Hf3In3Pd2 in P-62m, no. 189 | SevenNet-0 (machine-learned potential) (remark: without LO-TO splitting) | highest phonon wavenumber at q = 0 (without LO–TO splitting) 154 cm⁻¹
BaRh2Zn2 in I4/mmm, no. 139 | DFT (PBEsol) (remark: without LO-TO splitting) | highest phonon wavenumber at q = 0 (without LO–TO splitting) 232 cm⁻¹
Nb5Ru6Ta in Immm, no. 71 | DFT (PBEsol) (remark: without LO-TO splitting) | highest phonon wavenumber at q = 0 (without LO–TO splitting) 242 cm⁻¹
Hf2TiSnS8 in C2/m | MACE-MPA-0+D3(BJ) (machine-learned potential) (remark: without LO-TO splitting) | highest phonon wavenumber at q = 0 (without LO–TO splitting) 345 cm⁻¹